Computed values

When C on Al's site next to a vacancy of Al in α-Al2O3 [R-3c] (charge +1, spin 3/2, about C1 symmetry, nucleus: Al with 6 O at 1.89 to 1.95 Å, part of the defect, 3.71 Å from the atom with the most spin) is calculated with r²SCAN on HSE06 geometries (remark: a state with opposed spins is lower; the ground state is unsure; the isotropic part lacks core polarization), the ²⁷Al isotropic hyperfine coupling constant is -0.17 MHz and the ²⁷Al anisotropic hyperfine constant b (A∥ = a + 2b) is 0.16 MHz.
We ran HSE06 hybrid DFT on an Al-on-N antisite defect (Al_N) in aluminum nitride (AlN) (charge 0, spin 1, about C3v symmetry, nucleus: Al with 3 N at 1.86 to 1.87 Å and 1 Al at 2.32 Å, 2.32 Å from the atom with the most spin, mean of 3 alike) (remark: the isotropic part lacks core polarization) and found that its ²⁷Al isotropic hyperfine coupling constant is 114 MHz and its ²⁷Al anisotropic hyperfine constant b (A∥ = a + 2b) is 14.0 MHz.